First-principles data

DFT (PBE) predicts that TiSiO4 (C2) ((100) plane strained biaxially by +1.5%) has a V/N of 19 A^3/atom. PBE+D3(BJ) predicts that γ-In2S3 ((0001) plane strained biaxially by +1%) (remark: doubtful) has a direction-averaged optical dielectric constant of 8.053 and an isotropically averaged refractive index n(λ → ∞) of 2.838. In experiments on In2S3 (β, I41/amd), the electronic permittivity is 6.5 (300 K, n-type). In experiments on In2S3 (γ, P-3m1), the refractive index is 2.84 (300 K, Sb-doped). WC gives zinc-blende ZnS (F-43m) (remark: doubtful: the k-mesh, or the interpolation on it, may be too coarse) an E_f of -0.8 eV atom⁻¹. Measurements on it find a formation enthalpy of -206 kJ/mol (zincblende, 298.15 K). DFT (PBEsol) gives a 2D sheet of HfSSe a mean nearest-neighbor separation of 2.563 Å, a z_max − z_min of the atomic positions of 3.241 Å, a lattice parameter a of 3.650 Å, a b lattice parameter of 18.93 Å and a ⟨dNN⟩ (Hf site, 6-fold coordination) of 2.591 Å. HSE03 gives ordered Hf0.5Zr0.5O2 (P-4m2) a calculated electronic band gap of 5.6 eV. r2SCAN meta-GGA gives AgK2F4 (I4/mmm) ((110) plane strained biaxially by -0.75%) a N(E) within ~0.2 eV of EF of 0.370 states/eV per atom, a total energy per atom referenced to zero strain of 0.481 meV per atom and a mean biaxial stress (tension positive) of -0.379 GPa. DFT (PBE) predicts that W2TaTiN4 (P3m1) (at 3 gigapascals) has a V/N of 12 A^3/atom. PBE+D3 gives SnZnO2 (P4mm) (fixed CdSnO2 cell) a calculated electronic band gap of 1.4 eV.